Hg3CdO4 [C2] by HSE06 hybrid DFT -> calculated bandgap energy 2.19 eV
Cs2ThCl4F2 [C2/m] by DD-r²SCANH with spin-orbit coupling -> E_g^dir − E_g (DD-r2SCANH) 0.05 eV
Ba2CaB2N4 [Cmmm] by HSE06 hybrid DFT -> calculated min. direct gap 3.32 eV, calculated fundamental gap including spin–orbit effects 2.80 eV
Ca3SnO [R-3m] by HSE06 hybrid DFT -> formation energy -1.66 eV/atom
Nb2PdSe6 [P21/c] by r²SCAN+rVV10 -> formation energy -0.80 eV/atom
AlP [Pbca] by r²SCAN+rVV10 -> volume per atom 21.3 Å³ per atom
Cd4Al6O13 [I-43m] by r2SCAN meta-GGA -> B_0 115 GPa
SbB4As3O16 [P-4] by r2SCAN meta-GGA -> mass density 3.77 g/cc, decomposition energy (negative if stable) 51 meV atom⁻¹, E_coh per atom 5.19 eV/atom
Zr8N5 [P-4m2] by r2SCAN meta-GGA -> mass density 6.82 g/cc, decomposition energy (negative if stable) 31 meV atom⁻¹, E_coh per atom 6.87 eV/atom, density of states at the Fermi energy 0.44 per eV per atom
Li5Mo7Si4N18 [P3m1] by DFT (PBEsol) -> formation energy -0.84 eV/atom
Hf7Se12S2 [P-3] by r²SCAN+rVV10 -> formation energy -1.53 eV/atom
La15Cu16AuO48 [Cm] by r²SCAN+U -> B_0 156 GPa